First-principles data

| compound | symmetry | system | functional | result |
|---|---|---|---|---|
| RbZnScBr6 | P312, #149 | - | DFT (PBEsol) | static dielectric constant 8.6 |
| ordered FeAl1.5Ga0.5 | C2, #5 | (001) plane strained biaxially by +1% | MN15 | calculated smallest direct gap 2.651 eV |
| Na3As-type K3As | P6_3/mmc, #194 | - | DFT (r2SCAN) | lowest optical phonon at the zone centre (negative if imaginary) 50.58 cm⁻¹ |
| BiCuSeO | P4/nmm, #129 | P = 6 GPa | M05-2X | calculated smallest direct gap 4.694 eV |
| Sr2NiI6 | C2/m, #12 | - | rVV10 | formation energy -1.48 eV per atom |
| BaMgLa2O5 | Immm | - | r2SCAN+D3(BJ)-ATM | volume 15.4 Å³ per atom |
| Ca2Ti2SnO8 | C2/m, #12 | - | DFT (PBEsol) | bulk modulus 129 GPa |
| Y2ZrZn | P4mm, #99 | - | DFT (LDA) | volume 23.2 Å³ per atom |